| crystal | space group | system | theory | remark | result |
|---|---|---|---|---|---|
| Si–Si bond oxidation by H2O2 in water (Si(GeH3)2(OH)-SiH3 cluster model of SiGe) | - | extra explicit H2O: 3, etchant: 1 mol/L, reaction type: multistep oxidation | LC-ωPBE-D3(BJ)/SMD//B3LYP-D4 | this method missed its lab check | maximum Gibbs energy rise from the reactants or any minimum to a later transition state at 25 °C 135.0 kJ mol⁻¹; log10 of the pseudo-first-order Eyring rate constant per bond in s⁻¹ at 25 °C and 1 mol/L etchant -10.9 |
| TiN (100), bare | - | bis(ethylbenzene)molybdenum adsorbed on a full inhibitor layer of acetic acid (bound by AcOH → C2H3O2* + ½ H2; 5.6 per nm²), 1.78 nm² periodic slab, gas held at 10 Pa | transition-state theory on rev-vdW-DF2//r2SCAN+rVV10 | not checked against measurements; with estimated vibrations | log10 of the equilibrium fractional coverage by the intact molecule at 250 °C, ignoring reactions -11.5 |
| β-Si3N4(0001) with surface group densities of 6.0 nm⁻² (OH) and 6.0 nm⁻² (NH) | - | reaction aniline → NHPh* + H* (by N-H scission, opening one of the surface's Si-N bonds), 1.50 nm² periodic slab, gas held at 10 Pa | transition-state theory on HSE06-D3(BJ)//r2SCAN+rVV10 | r2SCAN+rVV10 missed its lab check on sticking probabilities; the product can fall back, so it assumes a further step that takes 1 s; the slab has a lower form; with estimated vibrations | log10 of the site-normalised net rate (s⁻¹) at 150 °C, parallel reactions not considered -25.9; log10 of the site-normalised net rate (s⁻¹) at 250 °C, parallel reactions not considered -23.6; log10 of the site-normalised net rate (s⁻¹) at 350 °C, parallel reactions not considered -22.1; log10 of the site-normalised net rate (s⁻¹) at 450 °C, parallel reactions not considered -21.1 |
| gaseous Ge(GeH3)Cl2 | - | name: dichloro(germyl)germanium | ωB97M-V//ωB97X-D3(BJ) | not checked against measurements | adiabatic electron affinity (AEA) 3.11 eV |
| isolated system of one neutral nitrogen atom and one neutral tellurium atom | - | head-on approach along the lowest potential curve found, at the stated c.m. energy | scalar-relativistic r2SCAN | not checked against measurements | r_min(E = 1000 eV) 0.4554 Å; r_min(E = 3000 eV) 0.2906 Å |
| gas-phase reaction AlMe2Cl(thf) → AlMe2Cl + THF | - | thf: tetrahydrofuran | ωB97M-V//PBE0-D3(BJ) | this method missed its lab check | DH_298 (bond dissociation enthalpy) 116.2 kJ mol⁻¹; Gibbs free energy change of the reaction at 298 K and 1 bar 63 kJ mol⁻¹; Gibbs free energy change of the reaction at 500 K and 1 bar 27 kJ mol⁻¹; Gibbs free energy change of the reaction at 700 K and 1 bar -8 kJ mol⁻¹ |
| adsorbed Mo monomer on ML 1T-HfS2 | - | unreacted with the surface | r2SCAN+rVV10 | this method missed its lab check | binding energy relative to the free atom (positive = bound) 3.08 eV |
| the reaction AlH(CH3)2* → Al(CH3)2* + H* on Al/Ir-terminated IrAl(110) | - | - | rev-vdW-DF2 | this method missed its lab check; a bond is so stretched that an adsorbate may be little more than its pieces; it probably has a faster way to split | intrinsic activation energy of the surface step, from the adsorbed reactant 0.31 eV |
| amorphous In-Ga-Zn oxide (In:Ga:Zn = 1:2:1) | - | Ga atom (with a share of the trapped electrons; neighbours O at 1.83, 1.89 and 1.91 Å; nearest metal In at 2.92 Å; 1.68 Å from the defect) at an O vacancy (charge 0; the missing O was bonded to 1 In and 2 Ga; nearest metals In at 1.6 Å, Ga at 1.7 Å, Ga at 2.9 Å, In at 3.1 Å and Zn at 3.4 Å) | r2SCAN | a learned potential made the glass; includes a lasting rearrangement of the glass | gain ΔNs in sphere-integrated s-state occupation, referenced to the same atom in the defect-free system 0.05 |
| the first intermediate in the aqueous cleavage of the Si-O bond of Si(OH)3-OCH3 (a cluster model of deposited SiO2) by HF2⁻ | - | 3 further explicit waters, etchant at 1 mol/L, associative path; at this point: adduct | B3LYP-D4/C-PCM | - | Si–O distance to the leaving group 1.792 Å; Si–F bond distance (new bond) 1.745 Å; entering group–reaction centre–leaving group bond angle 178 deg |
| isolated system of one neutral copper atom and one neutral rhodium atom | - | lowest potential curve found, separated-atom asymptote set to zero | scalar-relativistic r2SCAN | not checked against measurements | two-body interaction energy at 2.2 Å separation -2.213 eV |
| Al(CH3CH(CH3)O)Cl2/Al3Ti(110) (Al-terminated) | - | - | rev-vdW-DF2 | - | ΔZPE_ads 0.01 eV; q_Bader(ads) -1.18 e; Δφ on adsorption at 1.4 nm² per adsorbate 0.04 eV; ω_max of the adsorbate (harmonic) 3023 1/cm |
| α-cristobalite SiO2(101) with 4.9 single silanols per nm² | - | O atom (in C9H17HfN2O3; bonded to C and O) of the adsorbed product of the step O-Hf(C5H5)(NMe2)2* + O3 → O-Hf(NMe2)2(C5H5O3)* (earlier: HfCp(NMe2)3 binds at O-H and loses NMe2 as HNMe2), coverage 0.61 per nm² | HSE06 ΔSCF on r2SCAN+rVV10 geometries | not checked against measurements; the product may have lower forms; less sure, as electrons probably drifted into a level that the hole pulls down | O 1s binding energy minus that of O bonded to O in gaseous O3 -2.68 eV |
| vapor-phase elimination of atomic Cl from SiCl(OH) to give Si(OH) | - | - | ωB97M-V//ωB97X-D3(BJ) | not checked against measurements | BDE at 0 K 4.74 eV |
| Hf4CuSi4 | C2/m | r2SCAN-relaxed structure, b < c < a | LAK | - | mean Fermi velocity vF 5.09 ×10⁵ m/s |
| (Ga, Y)-codoped w-AlN with Ga on 8.33% and Y on 8.33% of cation sites | - | fully relaxed, single Al40Ga4Y4N48 SQS, single domain | r2SCAN | not checked against measurements | elastic modulus C11 351 GPa; elastic modulus C12 137 GPa; elastic modulus C13 111 GPa; elastic modulus C33 334 GPa; elastic modulus C44 103 GPa |